Calculated properties

formula  symmetry  system  method  remark  defect formation energy [eV]
CSi$_7$  P$\bar{4}$m2, #115  neutral silicon-on-carbon antisite, 32-site supercell, μ_C at the C-rich limit  SCAN  doubtful: it includes the strain energy of another functional's geometry  -1.81